Relaxed structures from a DFT study of the aqueous cleavage of the Sc-O bond of ScCl2(H2O)-OSc(OH)2(H2O) (a cluster model of Sc2O3) by water; 3 further explicit waters, hydrolysis

They can include metastable forms and fragments. Learned potentials proposed many of the starting structures.

The products' complex (2 Cl, 14 H, 9 O and 2 Sc atoms, singlet), relaxed in B3LYP-D4 in a continuum of water:
27
pbc="F F F"
O 1.016 0.663 -1.667
Sc -0.799 1.591 -1.654
O -1.022 2.69 -3.245
O -0.998 2.554 0.097
O -2.144 0.145 -1.384
Sc 0.091 -0.791 2.044
O -0.832 -1.441 0.193
Cl -1.416 -2.168 3.367
Cl 1.428 -0.045 3.959
O 1.457 0.41 0.869
O 1.518 -2.384 1.484
O 1.429 -1.991 -1.239
O -1.221 0.876 1.986
H 1.753 1.079 -2.139
H -1.385 3.572 -3.405
H 1.341 0.557 -0.13
H -0.455 3.314 0.348
H 1.576 -2.527 -2.032
H -1.422 -0.843 -0.376
H -0.183 -1.828 -0.437
H 1.833 1.218 1.247
H 1.36 -3.303 1.751
H 1.677 -2.397 0.508
H -2.668 -0.304 -2.062
H 1.359 -1.043 -1.536
H -2.159 0.805 2.219
H -1.135 1.591 1.235

The products' complex (2 Cl, 14 H, 9 O and 2 Sc atoms, singlet), relaxed in B3LYP-D4 in a continuum of water:
27
pbc="F F F"
O 1.605 0.389 -1.764
Sc -0.472 0.951 -2.02
O -0.151 1.605 -3.847
O -0.339 2.164 -0.433
O -1.085 -0.891 -1.491
Sc 1.192 -0.873 2.004
O -0.037 -1.941 0.569
Cl 2.261 0.237 3.936
Cl 2.31 -3.071 2.321
O 2.384 -0.091 0.617
O -0.434 -1.486 3.485
O -2.653 1.388 -2.35
O -0.227 0.73 1.687
H 2.006 -0.259 -2.362
H -0.769 1.535 -4.588
H 1.945 0.183 -0.816
H 0.205 2.962 -0.391
H -3.273 1.234 -1.62
H -0.48 -1.521 -0.266
H 0.256 -2.83 0.32
H 3.169 0.43 0.838
H -0.952 -2.277 3.262
H -0.204 -1.576 4.424
H -1.977 -1.222 -1.669
H -2.891 2.253 -2.722
H -1.132 0.648 2.022
H -0.259 1.328 0.854

The reactants' complex (2 Cl, 14 H, 9 O and 2 Sc atoms, singlet), relaxed in B3LYP-D4 in a continuum of water:
27
pbc="F F F"
O -2.042 -2.081 0.935
Sc 0.119 -1.398 0.595
O 0.324 -3.068 -0.436
O 1.972 -0.599 0.532
O -0.617 -0.094 -0.862
Sc -0.427 1.975 -1.113
O 1.71 1.552 -0.821
Cl -2.716 2.172 -2.056
Cl 0.281 4.355 -1.456
O -0.837 2.268 0.827
O -0.462 0.106 2.141
O 0.524 -2.563 2.494
O 0.169 1.531 -3.282
H -2.731 -1.399 0.886
H 1.178 -3.448 -0.683
H -0.635 3.1 1.276
H 2.75 -1.126 0.301
H 1.053 -3.372 2.416
H 2.258 2.264 -0.459
H 1.901 0.704 -0.273
H -2.357 -2.811 0.378
H -1.221 -0.083 2.712
H -0.643 1.011 1.696
H -1.198 -0.518 -1.51
H 0.876 -2.088 3.264
H -0.331 1.953 -3.999
H 1.105 1.655 -3.505
